compound; space group; theory; remark; ΔHf [eV per atom]
cubic SrRuO3; Pm-3m; PBEsol; -; -1.8
cubic hafnium ditelluride (HfTe₂); Fd-3m; LAK; doubtful: it includes the strain energy of another functional's geometry; -0.8
HfZrNbN3; P3m1; PBE; -; -1.5
orthorhombic GeSi₁₁; C222; PBEsol; -; 0.2
L10 CoPt; P4/mmm; PBE; -; -0.1
rhombohedral Sc₂CO; R3m; rSCAN; doubtful: it includes the strain energy of another functional's geometry; -1.8
rhombohedral BiAlO₃; R3m; PBEsol; doubtful: it includes the strain energy of another functional's geometry; -2.1
monoclinic HfZrSi₂O₈; Pm; PBE; -; -3.0
Cu8S7Se; P3m1; RPBE; doubtful: it includes the strain energy of another functional's geometry; 0.0
tetragonal Mn₃Al; I4/mmm; PBE; -; -0.2
tetragonal ThRu₂Ge₂; I4/mmm; SevenNet-0 (machine-learned potential); -; -0.7
tetragonal ScGaAl₂Sb₄; P4/mmm; r²SCAN; -; -0.2
A15 vanadium-gallium; -; LDA; doubtful: it includes the strain energy of another functional's geometry; -0.2
HfZr2NbO8; P-4m2; PBE; doubtful: it includes the strain energy of another functional's geometry; -3.3
TaPt2Se4Te2; C2/m; rSCAN; doubtful: it includes the strain energy of another functional's geometry; -0.4
LiLaSn2O6; Fm-3m; PBE; -; -2.0